Calculated properties

DFT (r2SCAN) run on monoclinic Al6Sc4CaO16 (C2/m) finished: total magnetic moment per atom = 0.00 μB/atom
DFT (r2SCAN) run on monoclinic ZrTeO5 (C2/c) finished: formation enthalpy = -2.17 eV/atom
DFT (r2SCAN) run on orthorhombic Zn7Mg3Li10N10 (Pmn21) finished: bulk modulus K = 121 GPa
DFT (r2SCAN) run on orthorhombic Ti3Zr2N6 (Cmmm) finished: total magnetic moment per atom = 0.00 μB/atom